1. amorphous In-Ga-Zn oxide (In:Ga:Zn = 1:3:6), O atom (bonded to 1 In, 1 Ga and 1 Zn; 3.22 Å from the defect) at interstitial H (charge -1; as H on metal; nearest metals Zn at 1.6 Å, Zn at 1.7 Å, Zn at 2.9 Å, Zn at 3.1 Å and Zn at 3.2 Å): LAK on r2SCAN geometries (remark: such values missed their lab check; a learned potential made the glass; usually not the lowest form at this charge; includes a lasting rearrangement of the glass) oxygen-17 quadrupolar coupling C_Q 5.89 MHz
2. amorphous In-Ga oxide (In:Ga = 1:2), O atom (bonded to 1 In and 2 Ga; 3.94 Å from the defect) at an O vacancy (charge +2; the missing O was bonded to 2 In and 2 Ga; nearest metals Ga at 2.3 Å, In at 2.4 Å, Ga at 2.4 Å, In at 2.4 Å and Ga at 3.3 Å): HSE06 on r2SCAN geometries (remark: such values missed their lab check; a learned potential made the glass) oxygen-17 quadrupolar coupling C_Q 6.37 MHz
3. amorphous gallium-zinc oxide (1:2 Ga:Zn), O atom (bonded to 2 Ga and 1 Zn; 2.82 Å from the defect) at interstitial H (charge -1; as H on metal; nearest metals Ga at 1.7 Å, Zn at 1.7 Å, Ga at 2.6 Å, Zn at 2.9 Å and Zn at 3.3 Å): LAK on r2SCAN geometries (remark: such values missed their lab check; a learned potential made the glass; usually not the lowest form at this charge; the sign means little, as η is near 1) oxygen-17 quadrupolar coupling C_Q 4.52 MHz
4. amorphous indium-zinc oxide (2:1 In:Zn), O atom (bonded to 4 In; 3.15 Å from the defect) at an O vacancy (charge 0; the missing O was bonded to 3 In; nearest metals In at 1.7 Å, In at 2.1 Å, In at 3.4 Å, In at 3.6 Å and In at 3.8 Å): HSE06 on r2SCAN geometries (remark: such values missed their lab check; a learned potential made the glass; it may ionize in a larger cell) oxygen-17 quadrupolar coupling C_Q 3.41 MHz
5. a-InGaZnO (In:Ga:Zn = 3:2:1), O atom (bonded to 1 In, 2 Ga and 1 Zn; 3.51 Å from the defect) at interstitial H (charge -1; as H on metal; nearest metals In at 1.8 Å, Ga at 2.5 Å, Zn at 2.7 Å, In at 3.0 Å and Ga at 3.1 Å): LAK on r2SCAN geometries (remark: such values missed their lab check; a learned potential made the glass; usually not the lowest form at this charge) oxygen-17 quadrupolar coupling C_Q -2.57 MHz
6. amorphous gallium-zinc oxide (1:1 Ga:Zn), O atom (bonded to 3 Ga; 2.75 Å from the defect) at interstitial H (charge -1; as a hydroxyl; nearest metals Zn at 2.5 Å, Ga at 2.6 Å, Ga at 2.6 Å, Zn at 2.7 Å and Zn at 2.9 Å): LAK on r2SCAN geometries (remark: such values missed their lab check; a learned potential made the glass; metals trap two of the electrons) oxygen-17 quadrupolar coupling C_Q 5.43 MHz
7. amorphous form of Ga2O3, O atom (bonded to 3 Ga; 2.59 Å from the defect) at interstitial H (charge +1; as a hydroxyl; nearest metals Ga at 2.4 Å, Ga at 2.5 Å, Ga at 2.5 Å, Ga at 2.6 Å and Ga at 3.0 Å): r²SCAN (remark: such values missed their lab check; a learned potential made the glass) oxygen-17 quadrupolar coupling C_Q 5.67 MHz, quadrupolar asymmetry 0.30
8. amorphous In2O3, O atom (of a hydroxyl; neighbours In at 2.14 Å (which has 5 O), In at 2.27 Å (6 O), In at 2.42 Å (6 O); H at 1.015 Å; 1.02 Å from the defect) at interstitial H (charge +1; as a hydroxyl; nearest metals In at 2.5 Å, In at 2.6 Å, In at 2.7 Å, In at 2.8 Å and In at 2.9 Å): LAK on r2SCAN geometries (remark: such values missed their lab check; a learned potential made the glass) oxygen-17 quadrupolar coupling C_Q -3.81 MHz, quadrupolar asymmetry 0.27
9. a-InGaZnO (In:Ga:Zn = 3:1:1), O atom (bonded to 3 In and 1 Zn at 2.16 to 2.22 Å), defect-free, melt-quenched sample 5: r2SCAN with semicore states (remark: such values missed their lab check; a learned potential made the glass) oxygen-17 quadrupolar coupling C_Q -2.97 MHz
10. amorphous In-Ga oxide (In:Ga = 3:1), O atom (bonded to 2 In and 2 Ga; 3.26 Å from the defect) at an O vacancy (charge 0; the missing O was bonded to 2 In and 1 Ga; nearest metals In at 1.6 Å, Ga at 1.6 Å, In at 2.3 Å, In at 3.2 Å and Ga at 3.5 Å): HSE06 on r2SCAN geometries (remark: such values missed their lab check; a learned potential made the glass) oxygen-17 quadrupolar coupling C_Q 2.83 MHz
11. amorphous In-Zn oxide (In:Zn = 1:3), O atom (bonded to 1 In and 3 Zn at 2.01 to 2.10 Å), defect-free, quenched sample 6: r2SCAN with semicore states (remark: such values missed their lab check; a learned potential made the glass; the sign means little, as η is near 1) oxygen-17 quadrupolar coupling C_Q 2.23 MHz
12. amorphous In-Zn oxide (In:Zn = 5:1), O atom (bonded to 3 In; to 4 In without the defect; 2.95 Å from the defect) at an O vacancy holding one H (charge +1; as H on metal; the missing O was bonded to 1 In and 2 Zn; nearest metals Zn at 1.8 Å, Zn at 1.9 Å, In at 2.0 Å, In at 3.2 Å and In at 3.7 Å): HSE06 on r2SCAN geometries (remark: such values missed their lab check; a learned potential made the glass; the sign means little, as η is near 1) oxygen-17 quadrupolar coupling C_Q 3.72 MHz
13. amorphous gallium-zinc oxide (5:1 Ga:Zn), O atom (bonded to 3 Ga; 2.66 Å from the defect) at an O vacancy holding one H (charge +1; as H on metal; the missing O was bonded to 3 Ga; nearest metals Ga at 1.9 Å, Ga at 2.0 Å, Ga at 2.3 Å, Ga at 3.4 Å and Ga at 3.4 Å): r²SCAN (remark: such values missed their lab check; a learned potential made the glass) oxygen-17 quadrupolar coupling C_Q 5.50 MHz, quadrupolar asymmetry 0.18
14. a-InGaZnO (In:Ga:Zn = 2:3:1), O atom (bonded to 1 In, 1 Ga and 2 Zn at 1.87 to 2.11 Å), defect-free, melt-quenched sample 6: LAK on r2SCAN geometries (remark: such values missed their lab check; a learned potential made the glass) oxygen-17 quadrupolar coupling C_Q -2.55 MHz
15. amorphous In-Ga oxide (In:Ga = 1:5), O atom (bonded to 1 In and 2 Ga at 1.87 to 2.13 Å), defect-free, quenched sample 8: r2SCAN with semicore states (remark: such values missed their lab check; a learned potential made the glass) oxygen-17 quadrupolar coupling C_Q 5.33 MHz
16. amorphous gallium-zinc oxide (2:1 Ga:Zn), O atom (bonded to 1 Ga and 3 Zn at 1.91 to 2.02 Å), defect-free, melt-quenched sample 4: r2SCAN with semicore states (remark: such values missed their lab check; a learned potential made the glass) oxygen-17 quadrupolar coupling C_Q 2.46 MHz
17. amorphous indium-zinc oxide (1:2 In:Zn), O atom (bonded to 1 In and 3 Zn; 3.71 Å from the defect) at interstitial H (charge -1; as H on metal; nearest metals Zn at 1.7 Å, In at 2.0 Å, Zn at 2.7 Å, In at 2.8 Å and Zn at 2.9 Å): HSE06 on r2SCAN geometries (remark: such values missed their lab check; a learned potential made the glass; usually not the lowest form at this charge; includes a lasting rearrangement of the glass) oxygen-17 quadrupolar coupling C_Q 3.69 MHz
18. amorphous indium-gallium oxide (1:1 In:Ga), O atom (bonded to 3 In and 1 Ga at 2.08 to 2.25 Å), defect-free, melt-quenched sample 6: LAK on r2SCAN geometries (remark: such values missed their lab check; a learned potential made the glass; the sign means little, as η is near 1) oxygen-17 quadrupolar coupling C_Q -1.50 MHz
19. amorphous gallium-zinc oxide (1:5 Ga:Zn), O atom (bonded to 4 Zn; 3.02 Å from the defect) at an O vacancy holding one H (charge -1; as H on metal; the missing O was bonded to 5 Zn; nearest metals Zn at 2.0 Å, Zn at 2.0 Å, Zn at 2.2 Å, Zn at 2.4 Å and Zn at 2.5 Å): LAK on r2SCAN geometries (remark: such values missed their lab check; a learned potential made the glass; it may ionize in a larger cell; metals trap two of the electrons, and in HSE06 such forms are almost never as stable as charge +1) oxygen-17 quadrupolar coupling C_Q -0.60 MHz
20. amorphous indium-gallium oxide (2:1 In:Ga), O atom (bonded to 2 In and 2 Ga; to 1 In and 2 Ga without the defect; 2.73 Å from the defect) at interstitial H (charge -1; as a hydroxyl; nearest metals Ga at 2.5 Å, In at 2.5 Å, In at 2.9 Å, In at 2.9 Å and Ga at 2.9 Å): LAK on r2SCAN geometries (remark: such values missed their lab check; a learned potential made the glass; metals trap two of the electrons, and in HSE06 such forms are almost never as stable as charge +1; includes a lasting rearrangement of the glass) oxygen-17 quadrupolar coupling C_Q -1.89 MHz
21. a-InGaZnO (In:Ga:Zn = 2:1:2), O atom (bonded to 2 In and 1 Zn; to 3 In and 1 Zn without the defect; 2.81 Å from the defect) at an O vacancy holding one H (charge -1; as H on metal; the missing O was bonded to 3 In and 1 Ga; nearest metals Ga at 1.8 Å, In at 2.2 Å, In at 2.4 Å, In at 2.5 Å and Ga at 3.4 Å): HSE06 on r2SCAN geometries (remark: such values missed their lab check; a learned potential made the glass; it may ionize in a larger cell; metals trap two of the electrons, and in HSE06 such forms are almost never as stable as charge +1) oxygen-17 quadrupolar coupling C_Q 4.60 MHz
22. amorphous indium-zinc oxide (1:1 In:Zn), O atom (bonded to 2 In and 2 Zn; 2.98 Å from the defect) at an O vacancy (charge +2; the missing O was bonded to 2 In and 2 Zn; nearest metals In at 2.1 Å, In at 2.2 Å, Zn at 2.4 Å, Zn at 2.7 Å and Zn at 3.3 Å): LAK on r2SCAN geometries (remark: such values missed their lab check; a learned potential made the glass) oxygen-17 quadrupolar coupling C_Q 2.03 MHz
23. a-InGaZnO (In:Ga:Zn = 1:4:1), O atom (bonded to 1 In, 1 Ga and 2 Zn; 2.94 Å from the defect) at an O vacancy holding one H (charge +1; as H on metal; the missing O was bonded to 1 In, 1 Ga and 1 Zn; nearest metals Ga at 1.9 Å, In at 2.1 Å, Zn at 2.2 Å, Ga at 3.5 Å and Zn at 3.6 Å): r²SCAN (remark: such values missed their lab check; a learned potential made the glass; the sign means little, as η is near 1) oxygen-17 quadrupolar coupling C_Q -1.95 MHz, quadrupolar asymmetry 0.99
24. a-InGaZnO (In:Ga:Zn = 1:3:2), O atom (bonded to 1 In, 1 Ga and 2 Zn; 3.64 Å from the defect) at an O vacancy holding two H (charge +2; as one H on metal and a hydroxyl; the missing O was bonded to 2 Ga and 2 Zn; nearest metals Zn at 1.5 Å, Ga at 1.9 Å, Zn at 2.2 Å, Ga at 2.3 Å and Ga at 3.3 Å): r²SCAN (remark: such values missed their lab check; a learned potential made the glass) oxygen-17 quadrupolar coupling C_Q 3.60 MHz, quadrupolar asymmetry 0.37